| crystal | symmetry | case | method | remark | maximum zone-center phonon frequency (no LO-TO splitting) [cm-1] |
|---|---|---|---|---|---|
| Mg2TiGeO6 | R3, no. 146 | - | SevenNet-l3i5+D3(BJ) (machine-learned potential) | without LO-TO splitting | 693 |
| orthorhombic perovskite barium plumbate | - | +1% [100] uniaxial strain, lateral dimensions fixed | GGA-PBEsol | without LO-TO splitting | 581 |